Simulation summary

The recoil ejection of B from the surface of single free-standing layer of hexagonal BN (initial kinetic energy 21.0 eV on the highest B atom (B-N bonds to the surface: 3), velocity 25° from the outward normal at a random open azimuth, 4.06 nm² cell, 0 K, one trajectory) was studied in r2SCAN molecular dynamics, where its B kinetic energy perpendicular to the surface at 38.08 fs equals 1.21 eV and its B kinetic energy perpendicular to the surface at 50.62 fs equals 0.87 eV.